Calculated properties

Crystal & System & Functional & Remark & Result \\
\hline
amorphous Al2O3 with 7.2 OH per nm² & reaction O-H* + HfCpCl3 → O-HfCl3* + CpH (HfCpCl3 = trichloro(cyclopentadienyl)hafnium), 1.11 nm² cell & rev-vdW-DF2//r2SCAN+rVV10 & not checked against measurements; one patch of a glass that a learned potential made; other bonds change too; the slab has a lower form & ΔE$_r$ for forming the adsorbed products from the non-interacting reactants -0.81 eV; ΔE, separated reactants → separated products -0.46 eV; E$_{des}$ of the gaseous product 0.35 eV \\
freestanding (100)-oriented cubic Fm-3m ZrO$_2$ thin film with a thickness of 8 cation layers & bare, held to its symmetry & one-shot HSE06 on r2SCAN+rVV10 orbitals and geometries & not checked against measurements; keeps its phase only while its symmetry is held; the k-mesh can miss a band edge & electron affinity from the bulk CBM, averaged over both surfaces 3.56 eV \\